First-principles data

We ran WC on Ti2AlO in P63/mmc and found that its density of states within about 0.4 eV of the Fermi energy is 0.604 states/eV per atom.

We ran MVS on a neutral Y vacancy (5-fold site) in Y8NSe3S3 in R-3m (30-atom cell) and found that its density of states within about 0.4 eV of the Fermi energy is 0.377 states/eV per atom.

When Cl_P in MgPt5P in P4/mmm (1 in 4) is calculated with DFT (PBEsol), the density of states within about 0.4 eV of the Fermi energy is 0.438 states/eV per atom.

We ran DFT-LDA on V3Al in Pm-3n and found that its density of states within about 0.4 eV of the Fermi energy is 1.490 states/eV per atom, its electron spin polarization in an energy window around E_F is -2.42 % and its maximum site-projected spin moment is 0.124 μ_B.

We ran rVV10 on Cu2ZnSnO4 in Pmm2 and found that its density of states within about 0.4 eV of the Fermi energy is 0.308 states/eV per atom and its maximum site-projected spin moment is 0.504 μ_B.

We ran DFT (r2SCAN) on Fe11Si5 in Pm-3m and found that its density of states within about 0.4 eV of the Fermi energy is 0.721 states/eV per atom, its electron spin polarization in an energy window around E_F is -10.19 % and its maximum site-projected spin moment is 2.828 μ_B.

When TaNb6MoC4 in P3m1 is calculated with DFT (r2SCAN), the density of states within about 0.4 eV of the Fermi energy is 0.395 states/eV per atom.

When Cs2Fe4SbP3 in Amm2 is calculated with TM, the density of states within about 0.4 eV of the Fermi energy is 0.982 states/eV per atom.

We ran mTASK on V_Y^× (13-fold site) in Y5Ru4Ga in P4/mmm (40-atom cell) and found that its density of states within about 0.4 eV of the Fermi energy is 0.583 states/eV per atom.

We ran vdW-DF2 on VO in P4/nmm and found that its density of states within about 0.4 eV of the Fermi energy is 0.929 states/eV per atom.

We ran DFT (r2SCAN) on Y6LuGaO in F-43m and found that its density of states within about 0.4 eV of the Fermi energy is 0.843 states/eV per atom and its ΔH_mix relative to Y6Ga2O (Fm-3m) and Y6Lu2O (Fm-3m) is 27.77 meV/atom.

When La_Y (4-fold site) in Y3Si2 in P4/mbm (1 in 18) is calculated with HISS, the density of states within about 0.4 eV of the Fermi energy is 0.617 states/eV per atom.